PBEsol predicts that CsNiH (Cmcm) (cell parameters taken from FrNiH) (remark: without LO-TO splitting) has a highest Γ-point phonon frequency of 1475 cm^-1.
PBEsol gives KLaSi2O6 (Fm-3m) a theoretical Eg (direct) of 2.962 eV.